optB88-vdW//rev-vdW-DF2 run on Ta(CH3)3Cl2 adsorbed on the Al-terminated (110) face of Al3Ta after preadsorption of 5.0 C2H5 species per nm², surface cell area 1.4 nm² (remark: the same calculation in rev-vdW-DF2 missed its lab check on clean surfaces; it binds differently on the clean surface) finished: ΔE_ads relative to the clean surface (positive = weaker adsorption) = 0.06 eV
a mean-field microkinetic model on RPBE//rev-vdW-DF2 (worse than guessing on published processes) run on thermal, non-plasma ALD of copper films on Cu(111) from Cu(hfac)(cod) and H2 in sequence, doses: 10 Pa for 2 s then 100 Pa for 10 s, with 5 s purges, cod: 1,5-cyclooctadiene, hfac: hexafluoroacetylacetonate (remark: this model missed its lab check; the precursor already loosens a ligand as it lands; the model has no sink for the precursor's carbon, so any that stays limits growth; no growth of Cu; that may be false, as this functional puts deposition too far uphill) finished: net Cu growth per cycle at 100 °C = 0.00 atoms/nm², net Cu growth per cycle at 200 °C = 0.00 atoms/nm², net Cu growth per cycle at 300 °C = 0.00 atoms/nm², net Cu growth per cycle at 400 °C = 0.00 atoms/nm²
PBEsol on r2SCAN geometries run on Zr_Ti in a-Ti35Al15N50, mean of the per-site values (remark: not checked against measurements; a learned potential made the glass; some hops don't start from their lowest state; sites were chosen for an easy hop of the host's atom) finished: E_m (hop into adjacent Ti vacancy) = 0.58 eV
r2SCAN on HSE06 geometries run on wurtzite GaN (space group P63mc), B on Ga's site next to Mn on Ga's site, charge +2, spin 1, about Cs symmetry, nucleus: Ga with 4 N at 1.94 to 2.02 Å, 3.18 Å from the atom with the most spin, mean of 2 alike (remark: the isotropic part lacks core polarization; in a test radical the isotropic part was over 25% off the all-electron value) finished: isotropic hyperfine parameter a(⁶⁹Ga) = 26.3 MHz, ⁶⁹Ga anisotropic hyperfine parameter b (A∥ = a + 2b) = 1.80 MHz
r2SCAN meta-GGA run on Si (space group #227), interstitial Cu at the Frank partial of vacancy type, Burgers vector 1/3⟨111⟩, line along ⟨110⟩, fault plane (111), core structure: 5/7 ring, with every atom fourfold, one defect per 15.4 Å of line finished: d_min(Cu–X) in bulk, X = any neighboring atom, charge state +1 = 2.42 angstrom, q_Löwdin(Cu), bulk, defect charge +1 = 0.88 e
r2SCAN+rVV10 run on free-standing ZrO2 slab (parent phase: polar orthorhombic Pca21, orientation: (100), cation layers: 6), P ∥ c, bare 1×2 slab cell, 2 Sc-for-Zr substitution(s) and 1 O vacancy per 51 Å², dopants mid-film (remark: not checked against measurements) finished: average ECN of Sc = 5.55, average length of the bonds formed by scandium = 2.096 angstrom, ⟨q_Bader⟩ of Sc = 2.09 e, Sc–Sc NN distance = 3.72 angstrom, shortest Sc–V_O distance = 2.24 angstrom, mean bond-vector change far from the dopant atoms = 0.14 angstrom
ωB97X-D3(BJ) run on activated complex in the gas-phase protolytic reaction between BCl2OCH3 and CH3OH that yields BCl(OCH3)2 and HCl, on the singlet surface finished: magnitude of ν_imag = 618 cm^-1, q_Hirshfeld (first reactant fragment) = -0.25 e
r2SCAN ΔSCF on r2SCAN+rVV10 geometries run on hydroxyl-terminated wurtzite ZnO(0001) with bridging OH at a surface density of 5.6 nm⁻², surface O atom (bonded to 2 H and Zn; donating an H bond to O; 0.6 Å above the adsorbate-free surface's top heavy atom) beside intact adsorbed BCl3, adsorption density 0.92 nm⁻² (remark: its lab check passed, but had no case like this; the slab has an unscreened polarization field; the slab's own field lowers the top's lines by roughly 0.2 eV against the substrate's; at best metastable, as a reacted form is lower; a bond of the surface opens) finished: BE(O 1s) relative to E_vac of the surface prior to adsorption (single-line experimental calibration) = 536.17 eV, E_B(O 1s) − E_B(substrate O 1s) = 2.89 eV, initial-state term of ΔE_B(O 1s) relative to the substrate line = 1.00 eV
HSE06 on r2SCAN geometries run on 4H-SiC (space group P6₃mc) in which O replaces 6.25% of the C atoms (3.0×10²¹ cm⁻³), periodic array of neutral dopants, hexagonal site beside 4 Si, at the undoped r2SCAN lattice, site symmetry m, no SOC (remark: not checked against measurements; the structure may be peculiar to so small a cell; another form is close in energy, and other methods may prefer it; one dopant per cell can't show mixed charge states) finished: ratio of free-carrier concentration in the host bands to dopant concentration = 0.00
LAK on r2SCAN geometries run on amorphous In-Ga oxide (In:Ga = 1:5), O atom (bonded to 2 Ga; to 3 Ga without the defect; 3.04 Å from the defect) at interstitial H (charge +1; as a hydroxyl; nearest metals Ga at 2.3 Å, Ga at 2.5 Å, Ga at 2.5 Å, Ga at 2.7 Å and Ga at 3.2 Å) (remark: such values missed their lab check; a learned potential made the glass) finished: ¹⁷O quadrupolar coupling constant C_Q = -5.23 MHz
r2SCAN meta-GGA run on zinc-blende AlAs (space group F-43m), Si on Al's site next to interstitial H, charge 0 (remark: such values missed their lab check; one k-point can split like atoms by about 0.3 eV) finished: ΔE_B(As 3d) relative to the perfect crystal (initial state, mean of 3 atoms 2.5 Å from the defect centre) = 0.32 eV, initial-state As 3d core-level binding-energy shift relative to the perfect crystal (single atom 3.6 Å from the defect center, lower value of the 2 inequivalent sites at that distance) = -0.22 eV, initial-state As 3d core-level binding energy shift relative to the pristine crystal, averaged over 3 atoms at 3.6 Å from the defect center (higher value of 2 inequivalent site types at that distance) = 0.00 eV
HSE06 on r2SCAN geometries run on amorphous Ga-Zn oxide (Ga:Zn = 2:1), O atom (bonded to 3 Ga; 2.64 Å from the defect) (the higher in coupling of 2 such) at an O vacancy holding one H (charge +1; as H on metal; the missing O was bonded to 2 Ga and 1 Zn; nearest metals Zn at 1.7 Å, Ga at 1.8 Å, Ga at 3.1 Å, Ga at 3.3 Å and Ga at 3.3 Å) (remark: such values missed their lab check; a learned potential made the glass) finished: ¹⁷O quadrupolar coupling constant C_Q = 5.56 MHz
transition-state theory on RPBE with PBEsol's prefactor run on a single Co adatom at a B step (with a triangular microfacet) of Ti(0001) (remark: the same calculation in r2SCAN+rVV10 missed its lab check on barriers; only a scale, as the barrier is under 3 kT) finished: on-terrace surface-diffusion hopping rate per path at 400 °C = 1.6e+11 s⁻¹
rev-vdW-DF2 run on the reaction SiCl2N(C(CH3)(NCH3))(CH3)* → SiClN(C(CH3)(NCH3))(CH3)* + Cl* on Ni/Si-terminated NiSi(010) (axes b < a < c) finished: TS Si···Cl distance (bond cleavage) = 2.77 angstrom, magnitude of the imaginary frequency at the transition state in the rigid-slab approximation = 42 cm^-1, total net Bader charge of the adsorbed species in the TS geometry = -1.73 e, ZPE correction to the forward barrier = -0.02 eV
r2SCAN-D4/SMD//B3LYP-D4 run on Ge–O bond hydrolysis of Ge(OH)3-OH in water, competing associative path, not the lowest found, 3 extra explicit waters, pure water (remark: this method missed its lab check) finished: Gibbs free energy barrier at 25 °C (largest rise from the reactants or any preceding minimum) = 44.5 kJ/mol
r2SCAN meta-GGA run on a-In-Zn-O (cation ratio In:Zn = 1:2), Zn atom (bonded to 4 O; 2.69 Å from the defect) at interstitial H (charge +1; as a hydroxyl; nearest metals Zn at 2.3 Å, Zn at 2.4 Å, Zn at 2.5 Å, In at 2.6 Å and Zn at 2.7 Å) (remark: such values missed their lab check; a learned potential made the glass; includes a lasting rearrangement of the glass) finished: ⁶⁷Zn quadrupolar coupling constant C_Q = 9.5 MHz, η_Q = 0.76